compound  symmetry  system  method  remark  result
Ta2Si  I4/mcm  -  r2SCAN  not checked against measurements  area-normalised bulk conductance in the ballistic limit ([110] direction, 300 K) 0.409 ×10¹⁵ S/m²
CH$_{3}$C(CH$_{3}$)NCCH$_{3}$* on Al/Cu-terminated θ-CuAl$_{2}$(101)  -  -  optB88-vdW//rev-vdW-DF2  the same calculation in rev-vdW-DF2 missed its lab check  formation energy relative to CH$_{4}$(g), NH$_{3}$(g) and H$_{2}$(g) 4.42 eV
an N vacancy near the interface of Si3N4 on the polar faces of GaN  -  1.4 Å into the amorphous Si3N4 from interface 2, the N face, (000-1), of GaN against Si3N4  TASK  one site in one model; the same calculation in HSE06 missed its lab check  trap energy E$_{T}$ − E$_{V}$ for the +1/-1 transition, with respect to the GaN valence band 2.34 eV
clean amorphous HfO$_{2}$ after addition of HCl at 2.5 nm⁻²  -  recoil ejection of Hf from the surface, Hf kicked along the outward surface normal, bonded by 5 Hf-O and 2 Hf-Cl bonds, 1.56 Å beneath the topmost atom, 1.19 nm² supercell, T = 0 K  HSE06 on r2SCAN geometries  not checked against measurements; a learned potential made the glass  neutral Hf removal energy at frozen geometry 23.67 eV